First-principles data

WMoS4 (P-6m2), neutral Mo-on-S antisite (next to 3 Mo), 24-atom cell | rev-vdW-DF2 | total spin magnetic moment of the cell: 2.003 μB | maximum site-projected spin moment: 1.656 μB
SrCaW2O8 (I-4), vanadium substituting for W (site 1 of 2), 1 of 4 replaced | revTPSS | total spin magnetic moment of the cell: 1 μB | maximum site-projected spin moment: 0.199 μB
CuAu-I InAlAs2, neutral As self-interstitial (As_i), 32-atom simulation cell | DFT (PBEsol) (remark: doubtful: the moment doesn't fit the electron count, so bands are partly filled on this k-mesh) | total spin magnetic moment of the cell: 0.850 μB | maximum site-projected spin moment: 0.121 μB
MgZnCl4 (P-4m2), Au substituting for Mg (Au_Mg), 1 of 4 replaced | rev-vdW-DF2 | total spin magnetic moment of the cell: 0.998 μB | maximum site-projected spin moment: 0.406 μB
GeSiO4 (C222_1), Sb substituting for Ge (Sb_Ge), 1 of 4 replaced | RPBE | total spin magnetic moment of the cell: 1 μB | maximum site-projected spin moment: 0.198 μB
Ge4P2BrCl, Te substituting for Cl (Te_Cl) in a sheet, 1 of 4 replaced | PW91 (remark: doubtful: the moment doesn't fit the electron count, so bands are partly filled on this k-mesh) | total spin magnetic moment of the cell: 0.556 μB | maximum site-projected spin moment: 0.090 μB
MgZn2O3 (P3m1), N substituting for O (next to 3 Mg and 1 Zn), 16.7% N | DFT (PBE) | total spin magnetic moment of the cell: 0.951 μB | maximum site-projected spin moment: 0.603 μB
Al2PAs (R3m), neutral Al vacancy (next to 1 As and 3 P), 28-atom cell | PBE+D3 (remark: doubtful: the moment doesn't fit the electron count, so bands are partly filled on this k-mesh) | total spin magnetic moment of the cell: 2.844 μB | maximum site-projected spin moment: 0.573 μB
galena (lead monosulfide), In substituting for Pb (In_Pb), 1 of 16 replaced | DFT (PBE) (remark: doubtful) | total spin magnetic moment of the cell: 0.500 μB | maximum site-projected spin moment: 0.114 μB
perovskite KMgF3 (Pm-3m), neutral Li interstitial, 40-atom cell | DFT (PBEsol) (remark: doubtful) | total spin magnetic moment of the cell: 0.377 μB | maximum site-projected spin moment: 0.005 μB
rhombohedral sodium metaniobate (R3c), Mo substituting for Nb (Mo_Nb), 1 of 6 replaced | DFT (PBE) (remark: doubtful: the moment doesn't fit the electron count, so bands are partly filled on this k-mesh) | total spin magnetic moment of the cell: 0.500 μB | maximum site-projected spin moment: 0.289 μB
M'-YTaO4 (P2/c), neutral Li interstitial, 24-atom cell | DFT (PBE) | total spin magnetic moment of the cell: 0.995 μB | maximum site-projected spin moment: 0.305 μB